an isolated pair of neutral Re and Os atoms (lowest electronic state found, relative to the separate atoms) was studied in scalar-relativistic CCSD(T) (remark: not checked against measurements; lacks spin-orbit coupling, which matters here), where its interaction energy at a separation of 1.1 Å equals 172.7 eV, its interaction energy at a separation of 1.2 Å equals 103.6 eV, its interaction energy at a separation of 1.3 Å equals 60.97 eV, its interaction energy at a separation of 1.4 Å equals 34.66 eV, its interaction energy at a separation of 1.5 Å equals 18.55 eV and its interaction energy at a separation of 1.6 Å equals 8.810 eV.
Within scalar-relativistic r²SCAN, an isolated neutral Lu–Hg atom pair (ΔE = E_pair − ΣE_atom, lowest electronic state identified) (remark: not checked against measurements) is found to have an interaction energy at a separation of 1 Å of 306.8 eV, an interaction energy at a separation of 1.1 Å of 192.9 eV, an interaction energy at a separation of 1.2 Å of 124.0 eV, an interaction energy at a separation of 1.3 Å of 81.11 eV, an interaction energy at a separation of 1.4 Å of 53.75 eV and an interaction energy at a separation of 1.5 Å of 35.99 eV.
an isolated neutral Hf–Hg atom pair (ΔE = E_pair − ΣE_atom, lowest electronic state identified) was studied in scalar-relativistic Hartree-Fock (remark: not checked against measurements), where its interaction energy at a separation of 1 Å equals 316.3 eV.